Calculated properties

PBE+D3(BJ) predicts that a two-dimensional (2D) nanosheet of rhombohedral InTe (indium(II) telluride) in R3m (2-layer slab) has a nearest-neighbor distance averaged over all atoms of 2.825 Å, a vertical distance between the top and bottom atoms of 14.31 Å and an average layer-to-layer distance of 8.711 Å.
DFT-LDA predicts that a two-dimensional (2D) nanosheet of Sc₂F₃Br₃ (remark: doubtful) has an EA of 3.71 eV.
PET-OMAD-S (machine-learned potential) predicts that LaCuSb2 in P4/nmm has a V/N of 24.0 A^3/atom.
DFT-LDA predicts that the rhombohedral GaAl₃Sb₄(112̄0) surface in R3m (4.4 Å thick film) has an EA of 3.71 eV.
rev-vdW-DF2 predicts that rhombohedral Ga₂TeS in R3m has a minimum optical phonon frequency ω_min at the Γ point (imaginary modes negative) of 57.33 cm^-1.
rSCAN predicts that Cdᵢ[0] in trigonal HgCd₃S₃Se in P3m1 (32 atoms per supercell, pure elements as reference) (remark: doubtful: it includes the strain energy of another functional's geometry) has a ΔEf of 0.80 eV.
HSE03 predicts that the (001) surface of cubic YbTe (ytterbium monotelluride) in Fm3̄m (6.2 Å thick film) (remark: 4f levels left out) has a computed energy band gap of 2.50 eV. Experiment gives bulk YbTe (Fm-3m) a band gap of 2.0 eV.
MS2 gives In substituting for Zn (site 2 of 2) in MgZn2O3 in R3 (1 in 8) (remark: doubtful: it includes the strain energy of another functional's geometry) a substitution energy of 0.98 eV.